First-principles data

Within r2SCAN+rVV10, a surface Zr atom (bonded to 6 O, and to N of the adsorbate; 1.2 Å below the adsorbate-free surface's top heavy atom) beside the adsorbed product of the step O-Zr(C5H5)(NMe2)2* → O-Zr(C5H5)(NMeCH2)* + HNMe2 (earlier: ZrCp(NMe2)3 binds at O-H and loses NMe2 as HNMe2) on hydroxylated monoclinic ZrO2(-111), with 4.5 bridging OH per nm² (coverage 0.75 per nm²) (remark: the product may have lower forms) is found to have a d<sub>min</sub>(Zr–O) of 2.10 angstrom, a longest Zr–O bond of 2.30 angstrom and a substrate–adsorbate bond distance d(Zr–N) of 2.29 angstrom. Within r2SCAN+rVV10, a surface N atom (bonded to H and 3 Ti, and to Mg of the adsorbate; 0.1 Å above the adsorbate-free surface's top heavy atom; one of 2 alike) beside the adsorbed product of the step N-H* + MgCp2 → N-Mg(C5H5)* + CpH on NH/TiN(111) (1 ML, bulk-continuation N sites) (coverage 1.08 per nm²) (remark: an idealized termination; the product may have lower forms) is found to have a nitrogen–hydrogen bond length of 1.02 angstrom, a d<sub>min</sub>(N–Ti) of 2.07 angstrom, a longest N–Ti bond of 2.12 angstrom and a substrate–adsorbate bond distance d(N–Mg) of 2.17 angstrom.